Calculated properties

compound, symmetry, system, method, result, measured
HgZnS2, R3m, +2% biaxial strain in the (0001) plane, Stillinger-Weber (force field), lowest optical phonon at the zone centre (negative if imaginary) 77.74 cm⁻¹, -
α′-Ag3In, Pm-3m, +0.8% biaxial strain in the (111) plane, DFT (PBE), lowest optical phonon at the zone centre (negative if imaginary) 83.01 cm⁻¹, -
trigonal InGaSb₂ (indium gallium antimonide), P3m1, -2% biaxial strain in the (10-10) plane, DFT-LDA, lowest optical phonon at the zone centre (negative if imaginary) 19.75 cm⁻¹, -
trigonal HgMg₂SeTe₂, P3m1, +1.2% biaxial strain in the (0001) plane, PET-OMAD-S+D3(BJ) (machine-learned potential), lowest optical phonon at the zone centre (negative if imaginary) 19.25 cm⁻¹, -
gamma-silicon nitride, Fd3̄m, -, DFT (PBEsol), lowest optical phonon at the zone centre (negative if imaginary) 310.0 cm⁻¹; mean electronic relative permittivity 5.306, Si3N4 (amorphous): electronic permittivity 3.8
tetragonal NbP (niobium phosphide), I4₁md, -, LAK, lowest optical phonon at the zone centre (negative if imaginary) 150.8 cm⁻¹, -
tetragonal NiSe (nickel selenide), P4₂/mmc, +3% uniaxial strain along [001], DFT (PBEsol), lowest optical phonon at the zone centre (negative if imaginary) 121.3 cm⁻¹, -
tetragonal SrLaAlO₄ (strontium lanthanum aluminate), I4mm, -, SevenNet-0 (machine-learned potential), lowest optical phonon at the zone centre (negative if imaginary) 104.7 cm⁻¹, -